Computed values

| formula | symmetry | method | heat of formation [eV/atom] |
|---|---|---|---|
| NiFeTe2 | P-3m1 | DFT-r2SCAN | 0.00 |
| Zr4FeNi | I422 | DFT-r2SCAN | -0.13 |
| RbAlO2 | Fd-3m | DFT-PBE | -2.49 |
| Eu2Nb5O9 | P4/mmm | DFT-r2SCAN | -2.76 |